| formula | space group | method | density [g/cm³] | energy above competing phases [meV/atom] | states at Fermi level [per eV per atom] |
|---|---|---|---|---|---|
| VNiP | P-62m | r²SCAN | 6.67 | 6 | 0.49 |